## PbCdSe$_{2}$ (Pmmn, no. 59)
rev-vdW-DF2 results
remark: doubtful: the gap is so narrow that the bands may be inverted
conduction-band effective mass: 0.31 m_e

## TiMo$_{3}$ (Fm$\bar{3}$m, no. 225), +3% biaxial (111) strain at constant perpendicular cell length
DFT-r2SCAN results
DOS near E$_{F}$ (about ±0.2 eV): 0.849 states/eV per atom
Fermi velocity averaged over the Fermi surface: 5.312 10⁵ m/s
E(ε) − E(0): 38.51 meV/atom
mean in-plane stress σ$_{∥}$ (positive = tensile): 12.83 GPa

## CN (Pnnm, no. 58), at 8 gigapascals
PET-OMAD-S+D3(BJ) (machine-learned potential) results
cell volume per atom: 5.9 Å³/atom

## ZrNiSi$_{3}$ (Cmmm, no. 65)
PET-OMat-S (machine-learned potential) results
cell volume per atom: 15.1 Å³/atom

## IrCo$_{5}$Ni$_{4}$ (P3m1, no. 156)
DFT-PBEsol results
cell volume per atom: 11.0 Å³/atom

## RhAgRu$_{6}$ (P2/m, no. 10)
DFT-PBEsol results
softest optical mode frequency at q = 0 (negative if unstable): 76.40 cm-1

## WAl$_{2}$Mo$_{2}$C$_{5}$ (R3m, no. 160)
GAM results
DOS near E$_{F}$ (about ±0.2 eV): 0.388 states/eV per atom

## Cu4Sc4Se7S (Imm2), on the lattice of Cu4In4Se7S
AK13 results
remark: doubtful
conduction-band effective mass: 0.75 m_e

## Co3PtNi4 (Cm)
DFT-PBEsol results
DOS near E$_{F}$ (about ±0.2 eV): 1.168 states/eV per atom
degree of spin polarisation around E$_{F}$: -70.61 %
maximum local spin moment: 1.793 μ_B

## Tl4Se5Te (I4/m), at 1.5 GPa
DFT-r2SCAN results
cell length a: 9.593 Å
c lattice constant: 5.896 Å
mass density: 8.201 g/cc
mean NN distance: 2.899 Å
smallest first-neighbour distance of thallium: 2.958 Å
longest center-to-vertex distance in the Tl coordination polyhedron: 3.133 Å

## Sr$_{2}$Y$_{4}$Au$_{4}$ZnAgIn$_{6}$ (Imm2, no. 44), lattice fixed to that of Ca$_{2}$Y$_{4}$Au$_{4}$ZnAgIn$_{6}$
r2SCAN+rVV10 results
DOS near E$_{F}$ (about ±0.4 eV): 0.349 states/eV per atom

## TaRu (Cmcm, no. 63)
DFT (LDA) results
remark: doubtful: it includes the strain energy of another functional's geometry
E$_{f}$: -0.19 eV per atom